Calculated properties

[r2SCAN-D4//ωB97X-D3(BJ)] reaction BH(PH3)(g) + e⁻ → BH⁻(g) + PH3⁺(g) + e⁻ (remark: not checked against measurements): thermochemical threshold at 0 K = 10.76 eV